Calculated properties

r2SCAN+rVV10 shifted to the HSE06 gap run on Hg2ReBr8 in C2/m finished: birefringence at 589 nm = 0.233
r2SCAN+rVV10 shifted to the HSE06 gap run on Tl₃La₂NpSe₆ in C2/m, #12 finished: birefringence at 589 nm = 0.392
r2SCAN+rVV10 shifted to the HSE06 gap run on Li2LaPuSe4 in P2/m finished: birefringence at 589 nm = 0.326
r2SCAN+U shifted to the HSE06 gap run on CrV2O6 in P-1 finished: birefringence at 589 nm = 0.196
r2SCAN+rVV10 shifted to the HSE06 gap run on PaSe₄Br₆ in P1̄, #2 finished: birefringence at 589 nm = 0.748, direct absorption edge (α = 1 μm⁻¹) = 1.22 eV
r2SCAN shifted to the HSE06 gap run on CrON in C2/m, #12 finished: birefringence at 589 nm = 1.051, direct absorption edge (α = 1 μm⁻¹) = 1.35 eV
r2SCAN shifted to the HSE06 gap run on Ba₇Bi(BO₃)₆ in R3̄, #148 finished: birefringence at 589 nm = 0.077, direct absorption edge (α = 1 μm⁻¹) = 1.15 eV